DFT results

compound	system	functional	remark	result
Si(110), with one H on each top Si atom	etch step (*Si)(*SiH)2SiH + Br(g) → (*Si)(*SiH)2Si• + HBr(g) (Br• taking H), 1.25 nm² cell	RPBE//r²SCAN+rVV10	not checked against measurements; without the halogen atom's spin-orbit coupling	ΔE (separated reactants → separated products) -0.54 eV; E(adsorbed products) − E(separated reactants) -0.58 eV
a-SrTiO$_3$	reaction Sr-O + H2 → Sr-H + H-O of one molecule with one Sr-O bond, at one 2.55 Å bond chosen for a low-lying TS, where the attacked Sr has 8 O neighbors and the leaving O has 2 Ti and 2 Sr, at 99°, 118° and 155° to the bond	r²SCAN+rVV10	this method missed its lab check on reaction energies; a learned potential made the glass; other bonds change too; the search is unsure in glasses with a metal; reducing the cations instead may be far more favourable; the attacked bond doesn't fully break	reaction energy relative to the gas-phase molecule and the pristine glass (negative = exothermic) 0.26 eV